Computed values

LaGd2Al3Te6 (space group P1)
functional: r2SCAN
net magnetization: 1.17 μB per atom